titanium nitride (Ti<sub>4</sub>N<sub>5</sub>) (I4/m, No. 87); r2SCAN; G 169 GPa; Young's modulus 409 GPa
scandium niobium carbide (ScNb<sub>4</sub>C<sub>4</sub>) (C2/m, No. 12), (001) facet; r2SCAN; work function Φ 3.34 eV
(10-11) InSbF<sub>6</sub> surface (R-3, No. 148); r2SCAN+rVV10; ionization potential (IP) 7.03 eV
(001) alpha-MnMoO4-type chromium(III) vanadate surface (C2/m, No. 12); r2SCAN+U; surface energy per unit area 0.89 J m⁻²
indium(III) tungstate (Pbcn, No. 60); r2SCAN with independent particles and HSE06's gap; Abbe number V<sub>d</sub> 38.8; spread in the absorption edge across light polarizations 0.03 eV; ion-clamped dielectric constant within the independent-particle approximation (IPA) 3.03; theoretical maximum solar cell efficiency for a film 500 nm thick 0.0 %; linear absorption coefficient at a wavelength of 589 nm 0.00 per μm
LiSrB<sub>3</sub>S<sub>6</sub> (Cc, No. 9); the Bethe-Salpeter equation (on r2SCAN's bands); BSE binding energy of the lowest singlet exciton 1.079 eV; energy separation from S<sub>1</sub> to the first bright excitonic state 322 meV; splitting between the lowest singlet and the first non-dark singlet 0.000 meV; total oscillator strength of the first bright excitonic transition 0.73 per nm³; oscillator strength of the first bright exciton along its strongest polarization direction 2.2 per nm³; singlet–triplet energy gap ΔE<sub>ST</sub> 256.5 meV
Ca<sub>5</sub>Sb<sub>2</sub>Te<sub>2</sub> (C2/m, No. 12); r2SCAN; magnetic moment 0.00 Bohr magnetons per atom
CaIr<sub>2</sub>Zn<sub>9</sub> intermetallic (I4<sub>1</sub>/amd, No. 141); r2SCAN; magnetic moment 0.00 Bohr magnetons per atom
rhombohedral barium metatitanate; HSE06; theoretical band-gap energy 3.96 eV [lab value: BaTiO3 (tetragonal, P4mm): band gap = 3.3 eV]
Fe<sub>7</sub>Al<sub>3</sub> intermetallic (R-3m, No. 166); r2SCAN+rVV10; magnetic moment 1.69 Bohr magnetons per atom
ilmenite-type nickel titanium trioxide; Boltzmann equation in r2SCAN+U (remark: without scattering by spins); κ<sub>lat</sub> anisotropy ratio (max/min) at 300 K from BTE calculations using r2SCAN with a Hubbard U correction 1.05; lattice thermal conductivity along the least conductive direction at 300 K (BTE, r2SCAN+U) 12.01 W m⁻¹ K⁻¹; average κ<sub>lat</sub> (r2SCAN+U, 300 K) 12.2 W m⁻¹ K⁻¹
HgZnTe2 (I-42d); strained cells' levels (r2SCAN, without spin-orbit coupling); hole deformation potential Ξ<sub>h</sub> 2.8 eV
GeSi3O8 (P3221); r2SCAN, without spin-orbit coupling, over all directions; conduction-band effective mass 0.56 m_0
zirconium sulfocarbide MAX phase; anisotropic Eliashberg theory in r2SCAN; T<sub>c</sub> (anisotropic Eliashberg, r2SCAN, any SOC correction included) 0.0 K
cadmium aluminum oxide (CdAl<sub>12</sub>O<sub>19</sub>) (P6<sub>3</sub>/mmc, No. 194), gap: HSE06, wavelength: 589, thickness: 500; r2SCAN+rVV10 with independent particles and HSE06's gap, at 589 nm; refractive index at 589 nm (for photon energies below the direct gap) 1.77; birefringence Δn at 589 nm for a photon energy below the direct gap 0.006
BaLa<sub>5</sub>Bi<sub>6</sub> intermetallic (C2/m, No. 12); r2SCAN+rVV10; calculated density 7.67 g cm⁻³; energy above the lowest-energy combination of other phases 46 meV/atom; cohesive energy 4.43 eV/atom; density of states at the Fermi energy 0.44 per eV per atom
HoBi(AsO<sub>4</sub>)<sub>2</sub> (I-4m2, No. 119); HSE06; heat of formation -1.90 eV/atom
lead cadmium oxide (PbCd<sub>6</sub>O<sub>8</sub>) (Fm-3m, No. 225), (210) facet; r2SCAN; surface energy per unit area 1.00 J m⁻²
Hf<sub>2</sub>N<sub>2</sub>Se (P-3m1, No. 164); r2SCAN; maximum directional lattice thermal conductivity at 300 K from the Boltzmann transport equation with r2SCAN 18.90 W m⁻¹ K⁻¹
L12 CuAu<sub>3</sub>; r2SCAN; √⟨v_F²⟩ 11.51 10⁵ m/s; ħω_p,a 7.85 eV; ω<sub>p</sub>,b 7.85 eV; intraband plasma frequency for c-axis polarisation 7.85 eV
molybdenum manganese boride (Mo<sub>2</sub>MnB<sub>2</sub>) (P4/mbm, No. 127), (201) facet; r2SCAN; work function Φ 4.62 eV
scandium rhodium germanide (Sc<sub>2</sub>Rh<sub>3</sub>Ge<sub>5</sub>) (C2/c, No. 15); PBEsol; compression modulus 141 GPa
distrontium stannate (Cmce, No. 64); HSE06, with a core hole; spread of O 1s binding energies across sites (HSE06) 0.70 eV
beta-dibarium titanate; HSE06; theoretical smallest direct gap 5.87 eV